ZrRhAl (space group #189)
functional: PET-OMAD-S (machine-learned potential)
remark: without LO-TO splitting
highest zone-center phonon frequency: 327 cm⁻¹

MgGeF6 (space group P-31c)
functional: AM05
remark: doubtful
hole mass (harmonic mean over directions): 7.283 m_e

ZrSe (space group #189)
functional: SCAN
density of states within about 0.2 eV of the Fermi level: 0.308 states/eV per atom

Hf2Se5S (space group Pm)
functional: GAM
mean electron effective mass: 0.43 electron masses